Q: What does TASK give for an As vacancy near where Al<sub>2</sub>O<sub>3</sub> meets the cation-terminated (001) face of In<sub>0.5</sub>Ga<sub>0.5</sub>As (In<sub>0.5</sub>Ga<sub>0.5</sub>As side of interface 2 between the lower cation-terminated In<sub>0.5</sub>Ga<sub>0.5</sub>As(001) surface and Al<sub>2</sub>O<sub>3</sub>, depth 1.9 Å, site bonded to 2 Ga and 2 In) (remark: one site in one model; one charge is only metastable; includes a wider rearrangement of the stack; the defect moves or rebonds away from this site; the same calculation in HSE06 missed its lab check)?
A: The defect transition level (+3/+1) above E<sub>V</sub> of In<sub>0.5</sub>Ga<sub>0.5</sub>As is -0.05 eV and the defect transition level (+2/+1) above E<sub>V</sub> of In<sub>0.5</sub>Ga<sub>0.5</sub>As is -0.34 eV.